Computed values

single Cl atom on freestanding 1L h-BN with one V_N defect, as landed from above on the face-asymmetric relaxed defect (upper side defined) | HSE06-D3(BJ) on r²SCAN+rVV10 geometries | theoretical gap between the filled and empty levels at Γ (in a periodic sheet of 71 atoms): 5.02 eV
one S atom on free-standing monolayer h-BN, 21.8° tilt grain boundary (pentagons and heptagons, B–B bonds), as landed from above on the face-asymmetric relaxed defect (upper side defined) | HSE06-D3(BJ) on r²SCAN+rVV10 geometries (remark: bonds of the sheet break open; the gap may be that of the cell's other boundary) | theoretical gap between the filled and empty levels at Γ (in a periodic sheet of 96 atoms): 3.92 eV
one H₂O molecule on an unsupported monolayer of h-BN perforated by an 16-atom pore with the four-ring pyrene geometry and 10 singly H-capped rim atoms, upper-side physisorption minimum, relaxed defect with inequivalent faces (one labelled upper) | r²SCAN+rVV10 | theoretical gap between the filled and empty levels at Γ (in a periodic sheet of 122 atoms): 4.95 eV
one B atom on free-standing monolayer h-BN with a six-atom hole (one ring) whose 6 rim atoms each carry one H, at the transition state for passing through | r²SCAN+rVV10 (remark: bonds of the sheet break open; changing places with one of the sheet's atoms may be far easier) | theoretical gap between the filled and empty levels at Γ (in a periodic sheet of 72 atoms): 1.82 eV
single Cl atom on free-standing monolayer 1H-MoS₂ with O substituting one S in the top layer, at the saddle point for passage through the sheet | r²SCAN+rVV10 (remark: bonds of the sheet break open; new bonds form within the sheet) | theoretical gap between the filled and empty levels at Γ (in a periodic sheet of 81 atoms): 0.30 eV
one S atom on free-standing monolayer 1H-WS2 with one S vacancy in the upper face, at the saddle point for passage through the sheet | HSE06-D3(BJ) on r²SCAN+rVV10 geometries (remark: bonds of the sheet break open; the guest pulls one of the sheet's atoms from its place; changing places with one of the sheet's atoms may be far easier) | theoretical gap between the filled and empty levels at Γ (in a periodic sheet of 80 atoms): 1.01 eV
isolated N₂ molecule on free-standing monolayer 1H-WS₂ with two missing S atoms, one from each face and as near each other as the lattice allows, at the saddle point for passage through the sheet | HSE06-D3(BJ) on r²SCAN+rVV10 geometries (remark: the top is a crossing of two spin states, not a saddle; the spin crossing may be too high; the gas bonds to the opening on its way, and may stay there; the molecule splits and forms again on the way; the molecule can also react with the sheet) | theoretical gap between the filled and empty levels at Γ (in a periodic sheet of 79 atoms): 1.05 eV